First-principles data

Al4P2NAs (space group Pm) was studied in TPSS (remark: doubtful: it includes the strain energy of another functional's geometry), where its Al4P3As–Al4N3As mixing energy (Amm2 endmembers as reference) equals 113.6 meV atom⁻¹.